First-principles data

## t-Hf0.5Zr0.5O2 (101) slab in vacuum (P42/nmc, 6 cation layers), indexed on a 3.6 × 3.6 × 5.2 Å cell, Hf and Zr in alternate planes, 1×2 cell, bare, doped with 2 La for Hf and 1 O vacancy per 90 Å² cell, dopants in the outermost cation layer at the face with the lower vacuum level before doping
one-shot HSE06 on r²SCAN+rVV10 orbitals and geometries results
remark: not checked against measurements; the k-mesh can miss a band edge
ionization energy of the face with the higher pre-doping vacuum level: 8.02 eV
surface ionization energy, face with the lower undoped-film vacuum level: 7.31 eV
EA of the face with the higher vacuum level before doping: 2.18 eV
electron affinity at the face with the lower vacuum level before doping: 1.48 eV
calculated E_gap (counting any surface states): 5.84 eV

## polar o-phase (Pca21) ZrO2 (001) film with 8 layers of metal ions and vacuum on both sides, polar axis [001], 2 H2O added to each side of the 27 Å² surface cell, positive and negative refer to the as-cut polarization
one-shot HSE06 on r²SCAN+rVV10 orbitals and geometries results
remark: not checked against measurements; the film left that phase as it relaxed, and what it became depends on the search; sensitive to the arrangement of H; the k-mesh can miss a band edge
ionization energy of the negative polar surface: 5.99 eV
electron affinity of the negative polar surface: 0.54 eV

## a free-standing (-111) film of 6 cation layers cut from monoclinic (P21/c) Hf0.5Zr0.5O2, Hf and Zr in alternate planes, with 2 H2O taken up on each face, doped with 2 N for O and 1 O vacancy per 44 Å² cell, dopants in the middle layers
one-shot HSE06 on r²SCAN+rVV10 orbitals and geometries results
remark: not checked against measurements; sensitive to the arrangement of H; the k-mesh can miss a band edge
ionization energy of the face with the higher pre-doping vacuum level: 7.15 eV
surface ionization energy, face with the lower undoped-film vacuum level: 6.85 eV
EA of the face with the higher vacuum level before doping: 2.66 eV
electron affinity at the face with the lower vacuum level before doping: 2.36 eV
calculated E_gap (counting any surface states): 4.49 eV

## unsupported (001) nanosheet comprising 6 cationic layers of antipolar Pbca-HfO2, indexed with a = 10.0 Å, b = 5.2 Å, c = 5.0 Å, no adsorbates, Gd-doped in the second cation layer, 2 Gd on Hf sites and 1 O vacancy per 52 Å² cell
r²SCAN+rVV10 results
remark: not checked against measurements; includes a move of the O vacancy to the surface; the k-mesh can miss a band edge; 4f levels left out
ionization energy of the surface near the dopants: 7.04 eV
ionisation energy of the far face: 7.03 eV
EA (surface nearest the dopants): 3.48 eV
electron affinity of the far surface: 3.47 eV
calculated E_gap (counting any surface states): 3.56 eV

## t-Hf0.5Zr0.5O2 (101) slab in vacuum (P42/nmc, 6 cation layers), indexed on a 3.6 × 3.6 × 5.2 Å cell, Hf and Zr in alternate planes, bare, doped with 1 Ta for Hf and 1 N for O per 45 Å² cell, dopants in the outermost cation layer
one-shot HSE06 on r²SCAN+rVV10 orbitals and geometries results
remark: not checked against measurements; the doped film is only metastable; the k-mesh can miss a band edge
ionization energy of the surface near the dopants: 7.60 eV
ionisation energy of the far face: 7.36 eV
EA (surface nearest the dopants): 2.49 eV
electron affinity of the far surface: 2.25 eV
calculated E_gap (counting any surface states): 5.11 eV

## unsupported (110) slab of rutile SnO2 (space group P42/mnm) containing 4 cation layers, 2×1 cell, 1 × (O → 2 Cl) on each face, 43 Å² cell
r²SCAN+rVV10 results
remark: not checked against measurements; the k-mesh can miss a band edge
ionisation potential averaged over the two faces: 8.03 eV
EA (average of both surfaces): 6.50 eV
calculated E_gap (counting any surface states): 1.53 eV

## freestanding AlN thin film with (0001) orientation and 7 cation layers derived from the wurtzite structure (P63mc), 2×2 lateral cell, 3 adsorbed OH⁻ on the positive polar face and 3 H⁺ on the negative one, 1 In on Al sites per 33 Å² in the first cation layer of the positive face
r²SCAN+rVV10 results
remark: not checked against measurements; sensitive to the arrangement of H; the k-mesh can miss a band edge
IP of the P+ surface: 4.64 eV
ionization energy of the negative polar surface: 2.70 eV
depth of the conduction band minimum below the vacuum level of the positive polar face: 2.72 eV
electron affinity of the negative polar surface: 0.78 eV
calculated E_gap (counting any surface states): 1.92 eV

## polar o-phase (Pca21) HfO2 (111) film with 10 layers of metal ions and vacuum on both sides, polar c axis, 45 Å² surface cell with 4 H2O adsorbed per face and 1 H⁺ moved from the P+ face to the P− face
r²SCAN+rVV10 results
remark: the same calculation in HSE06 missed its lab check; some molecules are loosely bound and turn easily; sensitive to the arrangement of H; the k-mesh can miss a band edge
E_vac − E_VBM(bulk) at the positive polar surface: 6.40 eV
E_vac − E_VBM(bulk) at the negative polar surface: 5.07 eV

## 6-cation-layer unsupported (101) slab of anatase TiO2 (space group I41/amd), bare 2×1 supercell of 39 Å² with 2 Al substituting for Ti and 1 O vacancy, dopants in cation layer 2 from the surface
one-shot HSE06 on r²SCAN+rVV10 orbitals and geometries results
remark: not checked against measurements; the k-mesh can miss a band edge
ionization energy of the surface near the dopants: 8.50 eV
ionisation energy of the far face: 8.38 eV

## a free-standing (010) film of 6 cation layers cut from polar orthorhombic (Pca21) ZrO2, polar axis c, 2×1 cell, bare, doped with 2 Al for Zr and 1 O vacancy per 54 Å² cell, dopants in the middle layers
r²SCAN+rVV10 results
remark: not checked against measurements; the doped film is only metastable; the k-mesh can miss a band edge
ionization energy of the surface with the higher vacuum level: 8.07 eV
E_vac − E_VBM at the surface with the lower E_vac: 8.03 eV
χ (face with higher E_vac): 4.36 eV
electron affinity of the surface with the lower vacuum level: 4.31 eV
calculated E_gap (counting any surface states): 3.72 eV